First-principles data

PET-MAD (a learned potential that was trained on r2SCAN), at its own relaxed structure and not DFT's run on CsCl-type LuPd [Pm-3m] finished: formation energy per atom = -0.95 eV per atom
vdW-DF-cx run on Ru2VGe [Fm-3m] finished: formation energy per atom = -0.36 eV per atom
r2SCAN+D3 run on fersmite (calcium metaniobate) finished: electronic contribution to the dielectric constant = 4.40
HSEsol run on wurtzite gallium nitride finished: electronic contribution to the dielectric constant = 5.09; vs experiment: electronic permittivity 5.47